orthorhombic Mg₄NbRh₄Zn (space group Cmmm) by r2SCAN -> net spin moment 0.0 μ_B/atom